Calculated properties

When CaNbNO2 (P4mm) is calculated with DFT (LDA), the θD^el is 471.1 K. We ran DFT (PBEsol) on BaAg2HfSe3S (P1) and found that its θD^el is 161.8 K. When monoclinic Mg₂La₂Cu₂Si₃Ge (C2) is calculated with DFT (PBEsol), the θD^el is 379.1 K. We ran DFT (PBEsol) on tetragonal V₃Zn (P4/mmm) and found that its θD^el is 407.1 K. We ran PET-OMAD-S (machine-learned potential) on orthorhombic B₅N₃P₂ (Imm2) and found that its θD^el is 1313 K. When tetragonal GaAlNAs (P4̄m2) is calculated with DFT (PBEsol), the θD^el is 425.8 K. We ran DFT (PBEsol) on rhombohedral Mg₄Zn₄S₅Se₃ (R3m) and found that its θD^el is 294.4 K. When LaAuPdIn (R3m) is calculated with DFT (PBEsol), the θD^el is 194.2 K. When orthorhombic Mn₂Fe₂In₃Ga (Fmmm) is calculated with SevenNet-l3i5 (machine-learned potential) (remark: not the ground state; doubtful: it relaxed to a cell whose proportions differ from the given one's by over 8%), the θD^el is 244.0 K. When orthorhombic Cd₅Hg₂S₆Se (Imm2) is calculated with DFT (PBEsol), the θD^el is 194.2 K. We ran PET-OMAD-S (machine-learned potential) on orthorhombic Al₅P₄As (Imm2) and found that its θD^el is 474.3 K. When Sr3AsFBr2 (P4/mmm) is calculated with DFT (PBEsol), the θD^el is 246.5 K. We ran DFT (PBEsol) on MgZn5S4Se2 (P3m1) and found that its θD^el is 309.6 K. We ran DFT (PBEsol) on monoclinic Lu₂S₂O₆ClF (Pm) and found that its θD^el is 273.1 K. When tetragonal Li₂Be₂PAs (P4mm) is calculated with DFT (PBEsol), the θD^el is 525.0 K. When trigonal Sc₃InAl₂N₆ (P3̄m1) is calculated with DFT (r2SCAN), the θD^el is 782.8 K. When Ti3VCN3 (Pmm2) is calculated with DFT (PBEsol), the θD^el is 952.3 K. When VPd2Cu (P4/mmm) is calculated with DFT (PBEsol), the θD^el is 397.7 K. When Au2CdI4 (I-42m) is calculated with DFT (PBEsol), the θD^el is 98.81 K. We ran DFT (PBEsol) on rhombohedral Na₂InBiI₆ (R3) and found that its θD^el is 94.10 K. When orthorhombic Na₃Li₂I₅ (Imm2) is calculated with DFT (PBEsol), the θD^el is 131.0 K. When tetragonal rubidium tetrachlorozincate (I4/mmm) is calculated with DFT (PBEsol), the θD^el is 189.9 K. When Ra2ZrTiO6 (Fm-3m) is calculated with DFT (PBEsol), the θD^el is 487.7 K. When GaAl5As6 (Pmm2) is calculated with PET-OMAD-S (machine-learned potential), the θD^el is 354.3 K. We ran DFT (PBEsol) on orthorhombic Ti₂PtAl₅ (Cmmm) and found that its θD^el is 516.4 K. When tetragonal Cu₂ZnCl₄ (P4̄2m) is calculated with DFT (LDA), the θD^el is 203.6 K. We ran DFT (r2SCAN) on orthorhombic SrCaPt₂Ge₆ (Amm2) and found that its θD^el is 251.9 K. We ran hybrid DFT (HSE06) on tetragonal FeIrSi₂ (P4/mmm) and found that its θD^el is 407.9 K. We ran DFT (PBEsol) on ScIn2YN4 (C2/m) and found that its θD^el is 529.7 K. When MoPt2Al (P4/mmm) is calculated with hybrid DFT (HSE06), the θD^el is 363.1 K. We ran DFT (PBEsol) on monoclinic LuMoO₄I (C2/m) and found that its θD^el is 247.2 K. We ran DFT (PBEsol) on RbYTe2 (P-3m1) and found that its θD^el is 184.7 K.